Computed values

crystal & space group & case & theory & remark & result \\
\hline
ZnMgO2 & P3m1, no. 156 & - & MACE-MPA-0+D3(BJ) (machine-learned potential) & - & total energy with respect to the P-3m1-ordered phase -0.348 meV/atom \\
ScInCu2O4 & P312, no. 149 & - & DFT (PBE) & - & total energy with respect to the P-3m1-ordered phase 17.53 meV/atom; hole eff. mass (directional harmonic avg.) 3.038 m_0 \\
Mo3ZrN4 & P-3m1, no. 164 & ordering with P3m1 symmetry, 12% of pairs unlike & PET-MAD-S 1.6 (machine-learned potential) & - & total energy with respect to the P-3m1-ordered phase 0.575 meV/atom \\
GaAlCu2O4 & P312, no. 149 & - & DFT (PBEsol) & - & total energy with respect to the P-3m1-ordered phase -2.818 meV/atom \\
AlNbHfC & P3m1, no. 156 & - & SCAN & doubtful: it includes the strain energy of another functional's geometry & total energy with respect to the P-3m1-ordered phase -8.855 meV/atom \\
AlTiNbC & P6_3mc, no. 186 & - & PET-OMAD-S (machine-learned potential) & - & total energy with respect to the P-3m1-ordered phase -22.29 meV/atom \\
AlWTiC & P6_3mc, no. 186 & - & DFT (PBE) & doubtful: it includes the strain energy of another functional's geometry & total energy with respect to the P-3m1-ordered phase -86.04 meV/atom \\
Sc2Ge2Te5 & P3m1 & P3m1 order with 14% unlike pairs & PET-MAD-S 1.6 (machine-learned potential) & doubtful: it includes the strain energy of another functional's geometry & total energy with respect to the P-3m1-ordered phase -5.961 meV/atom \\
Nb3HfS8 & P2/m, no. 10 & - & DFT (PBE) & doubtful: it includes the strain energy of another functional's geometry & total energy with respect to the P-3m1-ordered phase -0.348 meV/atom \\